DFT-r2SCAN gives Zr2Nb (P4/nmm) a reflectance (450 nm) of 52 %, a reflectance (550 nm) of 51 %, a reflectance (633 nm) of 61 % and a reflectance (650 nm) of 62 %.
r2SCAN+rVV10 gives FrCeAuSe3 (Cmcm) a mean Bader charge (Fr) of 0.81 e, a mean Bader charge (Ce) of 1.83 e, a mean Bader charge (Au) of -0.15 e and a mean Bader charge (Se) of -0.83 e.